DFT results

Formula, Space group, Case, Functional, Computed band gap [eV]
Ag3Zr2, P4/nmm, "(100) face, 3.5 Å thick layer", r2SCAN+D3(BJ)-ATM, 0.0
WTi4Ge3, I4/mcm, "(101) face, 9.0 Å thick layer", r2SCAN+SOC, 0.0